Simulation summary

crystal  system  theory  magnetic moment within the SiI's atomic spheres (at 60.8 fs) [μB]  magnetic moment within the SiI's atomic spheres (at 70.02 fs) [μB]  magnetic moment within the SiI's atomic spheres (at 79.38 fs) [μB]
Si(100)-(2×1), with one H on each dimer atom, then modified (H replaced by I: 0.8 per nm²)  recoil ejection of SiI from the surface, kick along the outward normal to the group SiI as a whole, which has 3 Si-Si bonds to the surface and whose Si lies 2.29 Å below the highest atom, 1.18 nm² cell at 0 K, one trajectory after a recoil of 33.0 eV  r2SCAN molecular dynamics  0.00  0.00  0.06